Calculated properties

Task: estimate the HISS result for interstitial H near the interface of amorphous ZrO2 on amorphous Al2O3 (1.4 Å into the amorphous Al2O3 from interface 2, bonded to 1 O at charge +1, bonded to 1 Zr at charge -1) (remark: one site in one model; a metastable level in HSE06; includes a wider rearrangement of the stack; the H stays a proton, with its electrons on the stack's own atoms; its depth differs with its charge; the same calculation in HSE06 missed its lab check).
Answer: (+1/0) charge transition level above the a-ZrO$_{2}$ VBM 5.51 eV

Task: estimate the RPBE//r²SCAN+rVV10 result for a rearranged form of bare β-Si3N4(0001), after replacing 1.3 N per nm² by 3 Br each (1.50 nm² cell) (remark: a rebuilt layer, which a real surface needn't reach).
Answer: vacuum potential energy step change from the unmodified surface, relative to the deep-slab potential 0.22 eV

Q: What does LAK on r²SCAN geometries give for an O atom (bonded to 3 In and 1 Zn; 3.36 Å from the defect) at interstitial H (charge +1; as a hydroxyl; nearest metals Zn at 2.5 Å, Ga at 2.6 Å, In at 2.6 Å, In at 2.7 Å and In at 2.7 Å) in a-In–Ga–Zn–O with cation ratio In:Ga:Zn = 2:3:1 (remark: such values missed their lab check; a learned potential made the glass)?
A: The oxygen-17 quadrupolar coupling C_Q is -2.33 MHz.

Task: estimate the DD-PBE0 on HSE06 geometries result for the Si–Si complex (SiHf–SiHf) in zircon-type hafnium(IV) silicate (charge +2, spin 1, about C1 symmetry, nucleus: Hf with 8 O at 2.08 to 2.33 Å, 4.01 Å from the atom with the most spin).
Answer: Voronoi spin population of the atom -0.010 electrons